Calculated properties

Q: What does r²SCAN give for La4Te3S [R-3m]?
A: The surface energy of the lowest termination of the easiest face is 0.48 J/m² and the work function of the lowest termination of the easiest face is 2.65 eV.

Q: What does r²SCAN give for Al1 Bi2 Ti4 [No. 140]?
A: The surface energy of the lowest termination of the easiest face is 0.50 J/m² and the work function of the lowest termination of the easiest face is 4.69 eV.